First-principles data

FeTe, isolated sheet, keeping the FeSe lattice by DFT (PBE) => net magnetization 0.9 Bohr magnetons per atom
cubic AlCo [P2$_{1}$3, no. 198] by r2SCAN meta-GGA (remark: doubtful) => net magnetization 0.3 Bohr magnetons per atom
tetragonal Co$_{2}$Ir [I4/mmm, no. 139], at 5 gigapascals by DFT (PBEsol) => net magnetization 0.0 Bohr magnetons per atom
tetragonal O$_{4}$TmV [I4$_{1}$/amd, no. 141], [110] axis strained uniaxially by +1% by DFT (PBE) => net magnetization 0.3 Bohr magnetons per atom
monoclinic FeMn$_{3}$P$_{4}$ [Pm, no. 6], (010) in-plane biaxial strain of -0.75% by DFT (PBE) => net magnetization 0.6 Bohr magnetons per atom
orthorhombic AlCGdOs$_{2}$ [Cmcm, no. 63] by PBE+U => net magnetization 1.4 Bohr magnetons per atom
orthorhombic Cu$_{2}$MnSe$_{4}$Sn [Amm2, no. 38] by DFT (PBE) => net magnetization 0.6 Bohr magnetons per atom
hexagonal Fe$_{2}$O$_{9}$Se$_{3}$ [P6$_{3}$/m, no. 176], [0001] axis strained uniaxially by +3% by DFT (PBEsol) (remark: not the ground state) => net magnetization 0.7 Bohr magnetons per atom
orthorhombic INV [Cmmm, no. 65], at 6 gigapascals by DFT (PBE) => net magnetization 0.2 Bohr magnetons per atom
orthorhombic AlHfMn [Amm2, no. 38] by DFT (PBE) => net magnetization 0.0 Bohr magnetons per atom
Mo3Fe3SnGe [Pm] by r2SCAN meta-GGA => net magnetization 0.9 Bohr magnetons per atom
orthorhombic CoFe$_{4}$ [Fmmm, no. 69] by r2SCAN+rVV10 => net magnetization 2.4 Bohr magnetons per atom
B2 CoFe [Pm$\bar{3}$m, no. 221], (001) in-plane biaxial strain of -1% by DFT (PBEsol) => net magnetization 2.2 Bohr magnetons per atom [experiment: unstrained CoFe (Pm-3m): saturation moment per atom = 2.5 μB (0 K)]
trigonal NiRhRu [P3m1, no. 156] by r2SCAN meta-GGA (remark: doubtful) => net magnetization 0.3 Bohr magnetons per atom
α′-NaO$_{5}$V$_{2}$, initial space group Pmmn by PBE+U => net magnetization 0.1 Bohr magnetons per atom
GeVCSn [P-4m2] by DFT-LDA => net magnetization 0.2 Bohr magnetons per atom